DFT results

| compound | space group | system | functional | remark | E_surf [J m-2] | lab value |
|---|---|---|---|---|---|---|
| (10-10) trigonal RuAl2 surface | P-3m1 | 19.8 Å film | r2SCAN meta-GGA | doubtful: it includes the strain energy of another functional's geometry | 1.7 | - |
| (111) L12 AuCu3 surface | Pm-3m | 4.3 Å film | DFT-LDA | - | 1.9 | - |
| (111) vacancy-ordered double perovskite Rb2TiCl6 surface | - | 11.8 Å film | DFT (PBE) | - | 0.1 | - |
| (001) pyrite-type IrO2 surface | - | 12.2 Å film | DFT (PBE) | doubtful: it includes the strain energy of another functional's geometry | 1.9 | - |
| (010) monoclinic FeNiB2 surface | P21/m | 9.1 Å film | DFT (PBEsol) | doubtful | 3.3 | - |
| (11-20) hexagonal TaNbN2 surface | P-6m2 | 7.3 Å film | DFT (PBEsol) | - | 3.3 | - |
| (100) tetragonal KAlF4 surface | I-4m2 | 18.3 Å film | DFT (PBEsol) | - | 0.2 | - |
| (11-20) rhombohedral MgPb surface | R-3m | 3.6 Å film | PET-OMat-S (machine-learned potential) | - | 0.4 | - |
| (11-20) trigonal LaYO3 surface | P-3m1 | 5.7 Å film | DFT (PBEsol) | - | 1.3 | - |
| (110) tetragonal rutile SnO2 surface | - | 10.1 Å film | MACE-MPA-0 (machine-learned potential) | - | 1.1 | - |
| NbReSi4 | C2/m | (100) surface, 4.0 Å film | PET-OMat-S (machine-learned potential) | - | 2.0 | - |
| (110) tetragonal RbKBrI surface | P4/mmm | 14.1 Å film | DFT (PBEsol) | doubtful: it includes the strain energy of another functional's geometry | 0.1 | - |
| RuCuAl4 | P4/nmm | (100) surface, 8.3 Å film | SevenNet-0 (machine-learned potential) | - | 1.0 | - |
| (001) monoclinic ZrO2 surface | - | 7.8 Å film | DFT-LDA | doubtful: it includes the strain energy of another functional's geometry | 1.8 | ZrO2 (monoclinic, P21/c): mean surface energy = 3.4 J/m² (surface enthalpy, anhydrous surface, averaged over facets, calorimetry on nanoparticles) |
| (111) L12 TiCo3 surface | Pm-3m | 6.1 Å film | MEAM (force field) | - | 2.4 | - |
| (100) orthorhombic TiVO4 surface | Cmmm | 6.4 Å film | DFT (PBEsol) | - | 0.3 | - |